Computed values

Task: estimate the HISS result for a (110) slab of monoclinic CoPt₂Ni₄ (#12) (10.0 Å slab).
Answer: work function 4.4 eV

Task: estimate the DFT-PBEsol result for a (110) slab of cubic LaN₂ (#225) (4.1 Å slab) (remark: doubtful: the cells may differ in a second way, such as a distortion that only some of them made, so their differences needn't come from the stated change).
Answer: work function 3.1 eV

Task: estimate the WC result for the (110) surface of CoNi2Sn4 (C2/m) (3.8 Å film).
Answer: work function 4.3 eV

Task: estimate the vdW-DF-C09 result for a slab cut parallel to the (100) plane of RuCoNiAl (thickness ≈ 7 Å, Pt substituted for the outermost Al).
Answer: work function 4.9 eV

Q: What does DFT-HSE06 give for a freestanding sheet of Zr₆S₃Se₈Cl (mid pair) (remark: doubtful)?
A: The work function is 5.0 eV.

Task: estimate the DFT-r2SCAN result for a slab cut parallel to the (100) plane of TaWMo (thickness ≈ 13 Å, Ti substituted for the outermost Mo).
Answer: work function 3.9 eV

Task: estimate the DFT-PBEsol result for a (101̄0) slab of hexagonal CoIn (#191) (10.4 Å slab).
Answer: work function 4.4 eV

Q: What does r2SCAN+D3(BJ)-ATM give for the (10-10) surface of SrCa2MgAu4 (R-3m) (4.3 Å film)?
A: The work function is 2.6 eV.

Task: estimate the DFT-r2SCAN result for a (100) slab of orthorhombic CaLa₂Ni₂ (#65) (6.2 Å slab).
Answer: work function 2.8 eV

Q: What does r2SCAN+D3(BJ)-ATM give for a (100) slab of tetragonal TiV₂N (#129) (6.0 Å slab)?
A: The work function is 3.6 eV.

Q: What does DFT (LDA) give for a (110) slab of cubic MgTiZn₂ (#225) (4.5 Å slab)?
A: The work function is 4.0 eV.

Q: What does DFT-PBEsol give for a (110) slab of cubic Pd₂AgSn (#225) (6.8 Å slab)?
A: The work function is 4.7 eV.

Task: estimate the v2-sregTM result for a (010) slab of orthorhombic TiMo (#59) (7.9 Å slab).
Answer: work function 3.6 eV

Q: What does DFT-PBEsol give for a (110) slab of monoclinic VNbO₄ (#12) (3.7 Å slab)?
A: The work function is 4.5 eV.

Q: What does DFT-PBEsol give for a slab cut parallel to the (110) plane of TmTl (thickness ≈ 11 Å, Hg substituted for the outermost Tl)?
A: The work function is 3.4 eV.

Q: What does r2SCAN+rVV10 give for the (100) surface of HfNiGe (Pnma) (9.7 Å film)?
A: The work function is 4.7 eV.

Task: estimate the DFT-PBEsol result for the (100) surface of Ta2Rh3 (Fdd2) (9.4 Å film).
Answer: work function 4.8 eV

Q: What does optB86b-vdW give for a (100) slab of tetragonal SrRuSn₃ (#107) (9.6 Å slab)?
A: The work function is 4.0 eV.

Q: What does r2SCAN+D3(BJ)-ATM give for a (112̄0) slab of trigonal Nb₃WCN₃ (#156) (7.3 Å slab)?
A: The work function is 4.2 eV.

Task: estimate the DFT-r2SCAN result for a (010) slab of Co2Si-type Pd₂Sn (4.3 Å slab).
Answer: work function 4.7 eV

Q: What does DFT-r2SCAN give for a (100) slab of tetragonal CaPdGa₂Ge (#107) (4.1 Å slab)?
A: The work function is 3.7 eV.

Q: What does HISS give for a (110) slab of tetragonal CoAgCu₄ (#99) (3.7 Å slab)?
A: The work function is 4.5 eV.

Task: estimate the DFT-PBEsol result for the (100) surface of Ca2Pd3 (P4/mbm) (7.0 Å film).
Answer: work function 3.2 eV

Q: What does DFT-HSE06 give for a (110) slab of cubic LiMoOsAl (#216) (6.4 Å slab)?
A: The work function is 4.1 eV.

Task: estimate the DFT-r2SCAN result for a (101̄0) slab of rhombohedral KBiTe₂ (#166) (7.8 Å slab).
Answer: work function 4.2 eV

Q: What does r2SCAN+D3(BJ) give for a freestanding sheet of hexagonal Ni₃GaTe₂ (#194) (2L)?
A: The work function is 4.4 eV.

Q: What does DFT-PBEsol give for a (112̄0) slab of rhombohedral Sc₂Au₄ZnGa (#166) (11.5 Å slab)?
A: The work function is 4.3 eV.

Q: What does MS-PBEl give for the (100) surface of BaPdSi3 (I4mm) (4.4 Å film)?
A: The work function is 3.3 eV.

Q: What does MS-B86bl give for a (001) slab of orthorhombic HfPd₈Al₂ (#71) (12.2 Å slab)?
A: The work function is 4.6 eV.

Task: estimate the DFT-HSE06 result for a (101̄0) slab of hexagonal CuAuO₂ (#194) (7.7 Å slab) (remark: doubtful).
Answer: work function 6.2 eV

Task: estimate the AM05 result for a (100) slab of monoclinic Sr₂Pt₂In (#15) (19.9 Å slab).
Answer: work function 1.9 eV

Task: estimate the DFT-HSE06 result for a (100) slab of tetragonal Nb₈Ni (#139) (9.6 Å slab).
Answer: work function 3.6 eV